Simulation summary

Compound	Symmetry	System	Functional	Result
CH₃Cl₃Sn	Pnma, No. 62	-	HSE06+D3(BJ)	calculated energy gap 5.2 eV
Ir₃Fe	Cmcm, No. 63	ε_biax = +2% in the (001) plane	PET-OMat-S (machine-learned potential)	average volume per atom 14 Å³/atom
V₂AlO₆	C2/m, No. 12	constrained to the V₂InO₆ lattice	r²SCAN	average nearest-neighbor distance ⟨dNN⟩ 1.792 Å; average Al-site bond length (6 nearest neighbors) 2.061 Å
AuCu5Sn2	Pmm2	-	mBEEF	calculated energy gap 0.0 eV